Simulation summary

At the DFT-r2SCAN level, the (101) surface plane of CuAl2-type RhZr2 (Zr termination above Rh) shows a tensile surface stress averaged over directions of 1.8 N/m.